{"formula": "amorphous Al₂O₃–crystalline Ta₃Mo interface, interfacial oxygen 7 nm⁻²", "xc": "r²SCAN", "remark": "a learned potential made the glass; this method failed its lab check", "gate electrode EWF [eV]": 4.279}
{"formula": "amorphous ZrO₂–largely disordered Sc₃Ti interface, interfacial oxygen 4.5 nm⁻²", "xc": "r²SCAN", "remark": "a learned potential made the glass; this method failed its lab check", "gate electrode EWF [eV]": 3.419}
{"formula": "amorphous Al₂O₃–largely disordered BaRu interface, interfacial oxygen 2 nm⁻²", "xc": "r²SCAN", "remark": "a learned potential made the glass; this method failed its lab check", "gate electrode EWF [eV]": 2.910}
{"formula": "amorphous Al₂O₃–crystalline Cr interface, interfacial oxygen 2 nm⁻²", "xc": "r²SCAN", "remark": "a learned potential made the glass; this method failed its lab check", "gate electrode EWF [eV]": 4.243}
{"formula": "amorphous ZrO₂–crystalline TiC interface, interfacial oxygen 7 nm⁻²", "xc": "r²SCAN", "remark": "a learned potential made the glass; this method failed its lab check", "gate electrode EWF [eV]": 3.839}
{"formula": "amorphous Al₂O₃–largely disordered AlBe interface, interfacial oxygen 4.5 nm⁻²", "xc": "r²SCAN", "remark": "a learned potential made the glass; this method failed its lab check", "gate electrode EWF [eV]": 3.167}
{"formula": "amorphous Al₂O₃–largely disordered IrSr interface, interfacial oxygen 4.5 nm⁻²", "xc": "r²SCAN", "remark": "a learned potential made the glass; this method failed its lab check", "gate electrode EWF [eV]": 3.253}
{"formula": "crystalline ZrC on amorphous HfO2 with 2 O/nm² between them", "xc": "r²SCAN", "remark": "a learned potential made the glass; this method failed its lab check", "gate electrode EWF [eV]": 3.456}
{"formula": "amorphous Al₂O₃–crystalline Zr₃WN₄ interface, interfacial oxygen 4.5 nm⁻²", "xc": "r²SCAN", "remark": "a learned potential made the glass; this method failed its lab check", "gate electrode EWF [eV]": 4.284}
{"formula": "amorphous ZrO₂–largely disordered Ta₃Ba interface, interfacial oxygen 7 nm⁻²", "xc": "r²SCAN", "remark": "a learned potential made the glass; this method failed its lab check", "gate electrode EWF [eV]": 3.339}
{"formula": "amorphous Al₂O₃–crystalline NiW interface, interfacial oxygen 4.5 nm⁻²", "xc": "r²SCAN", "remark": "a learned potential made the glass; this method failed its lab check", "gate electrode EWF [eV]": 4.527}
{"formula": "crystalline Mo3HfN4 on amorphous ZrO2 with 4.5 O/nm² between them", "xc": "r²SCAN", "remark": "a learned potential made the glass; this method failed its lab check", "gate electrode EWF [eV]": 4.779}